We ran rev-vdW-DF2 on SiH3SiHSiH3(ads) on CoSi(100) with Co/Si termination and found that its shortest bond from adsorbate Si to surface Co is 2.29 Å, its shortest bond from adsorbate Si to surface Si is 2.78 Å, its shortest bond from adsorbate H to surface Co is 1.54 Å, its longest Si-H bond length within the adsorbate is 1.87 Å and its longest Si-Si bond length within the adsorbate is 2.43 Å.

When adsorbed SiH3SiH2 on the silicon-terminated (111) surface of CoSi2 already bearing 3.6 CO per square nanometer (1.12 nm² cell) is calculated with rev-vdW-DF2, the shortest bond from adsorbate Si to surface Co is 2.37 Å, the shortest bond from adsorbate Si to surface Si is 2.83 Å, the longest Si-H bond length within the adsorbate is 1.51 Å and the Si-Si bond length within the adsorbate is 2.38 Å.

When adsorbed SiH3Cl on bare Co(0001) (coverage 1.19 per nm², reacted: split into SiH2Cl (on Co) and H (on Co), 1 Si-H bond opened) is calculated with vdW-DF2, the shortest bond from adsorbate Si to surface Co is 2.26 Å.